According to optB88-vdW, rhombohedral BiSbSnTe$_4$ [R3m] has a calculated lowest direct bandgap of 0.293 eV. According to PBEsol0, a neutral S vacancy (site 2 of 2) in Cu3TeS3Cl [Cm] (under +0.5% of biaxial strain in the (11-20) plane, 32-atom cell) has a calculated largest spacing between adjacent energy levels near the Fermi level of 2.180 eV and a calculated E$_{gap}$ (HOMO-LUMO) of 2.180 eV. At the HSEsol level, trigonal ordered HfS$_{1.5}$Se$_{0.5}$ [P3m1] shows a calculated largest spacing between adjacent energy levels near the Fermi level of 1.131 eV and a calculated E$_{gap}$ (HOMO-LUMO) of 1.131 eV. At the PBE+D3(BJ) level, the (010) monoclinic Ba$_2$LaO$_6$Sb surface [C2/m] (film thickness 6.1 Å) shows an ionisation energy of 4.23 eV.